DFT results

Crystal  Space group  Method  Result  lab value
monoclinic In3YS6  P2_1/m, monoclinic  HSE06+D3  calculated E_g (direct) 2.52 eV; mass density 5.03 g/cc; decomposition energy ΔE_d (compound minus competing phases) 11 meV/atom  In3YS6 (orthorhombic, Pbam): density = 4.38 g/cm³ (directly measured density)
NaLa2OsO6  P21/c  HSE06  calculated E_g (direct) 2.58 eV  -